crystal & symmetry & functional & result \\
\hline
Mg2AuZn & Cmcm & DFT-r2SCAN & elastic constant C$_{11}$ 133 GPa; elastic constant C$_{12}$ 49.0 GPa; elastic constant C$_{13}$ 33.8 GPa; elastic constant C$_{22}$ 136 GPa; elastic constant C$_{23}$ 38.6 GPa; elastic constant C$_{33}$ 151 GPa \\
Y$_2$IrPt$_3$Si$_4$ & P-4m2, No. 115 & DFT-r2SCAN & elastic constant C$_{11}$ 262 GPa; elastic constant C$_{12}$ 116 GPa; elastic constant C$_{13}$ 149 GPa; elastic constant C$_{33}$ 256 GPa; elastic constant C$_{44}$ 80.7 GPa; elastic constant C$_{66}$ 83.1 GPa \\